DFT results

Crystal & System & Theory & Remark & Gallium-69 contact hyperfine constant [MHz] & ⁶⁹Ga anisotropic hyperfine parameter b (A∥ = a + 2b) [MHz] \\
\hline
hexagonal gallium nitride & Ge substituting for N (Ge_N), charge +1, spin 1, about C3v symmetry, nucleus: Ga with 3 N at 1.94 Å and 1 Ge at 2.26 Å, 2.26 Å from the atom with the most spin & r2SCAN on HSE06 geometries & the isotropic part lacks core polarization; in a test radical the isotropic part was over 25% off the all-electron value & -52.1 & -2.04 \\
β-gallium oxide & Ti–vacancy defect pair (Ti_Ga–V_Ga), charge 0, spin 1, on the Ga site with 4 O at a mean 1.84 Å and the Ga site with 4 O at a mean 1.84 Å, about C2h symmetry, nucleus: Ga with 6 O at 1.92 to 2.08 Å, 1.98 Å from the atom with the most spin, mean of 4 alike & DD-PBE0 on HSE06 geometries & the isotropic part lacks core polarization & -42.3 & -0.26 \\